{"compound": "CoTa2", "space_group": "Fm-3m", "method": "PBEsol", "density of electronic states g(E) within roughly 0.2 eV on either side of the Fermi level [states/eV per atom]": 1.167, "average electron speed at the Fermi level [10⁵ m/s]": 3.321, "spin polarization ratio near the Fermi energy [%]": 12.75, "highest spin magnetic moment among all atomic sites [μB]": 0.536}